First-principles data

the first intermediate in the aqueous cleavage of the Hf-N bond of HfF3-NHHf(OH)3 (a cluster model of the oxidised surface of a nitride of Hf) by HF2⁻, 3 further explicit waters, etchant at 1 mol/L, a path on which the metal first binds the new group; at this point: with the bond whole and a new group other than water on the metal by ωB97M-V/SMD//B3LYP-D4 => Wiberg bond index of the Hf–N bond to the leaving group 0.41, q$_{IAO}$(central Hf) 1.83 e, leaving-nitrogen IAO charge -0.98 e, WBI of the newly formed Hf–O bond 0.61